DFT results

We ran r²SCAN on In on Hf's site next to Nb on Hf's site in monoclinic HfO2 (space group P21/c) (charge 0) and found that its Bader partial charge q on one oxygen atom lying 1.2 Å from the defect center is -1.19 e, its Bader partial charge q on one oxygen atom lying 1.4 Å from the defect center is -1.31 e, its Bader partial charge q on one oxygen atom lying 2.5 Å from the defect center is -1.28 e, its Bader partial charge q on one oxygen atom lying 2.7 Å from the defect center is -1.31 e, its Bader partial charge q on one oxygen atom lying 2.8 Å from the defect center is -1.33 e and its Bader partial charge q on one oxygen atom lying 2.9 Å from the defect center is -1.31 e.